Calculations on CsCl-type PdAl (+2.4% biaxial strain in the (001) plane) with EAM (force field) yield a lowest Γ-point phonon frequency excluding acoustic modes (imaginary reported as negative) of 205.1 1/cm.
With MACE-MPA-0 (machine-learned potential), we obtain for La2PtCu in Amm2 (-3.6% biaxial strain in the (100) plane, other dimensions held) (remark: without LO-TO splitting) a highest phonon wavenumber at q = 0 (without LO–TO splitting) of 137 1/cm.
Calculations on Li2MgZrSe4 in P2/m with r²SCAN+rVV10 yield an orientationally averaged effective hole mass (harmonic average) of 0.466 m_0.
Calculations on CsKBr2 in R-3m (at 3 GPa) with BLYP+D3 yield a lowest Γ-point phonon frequency excluding acoustic modes (imaginary reported as negative) of 66.87 1/cm.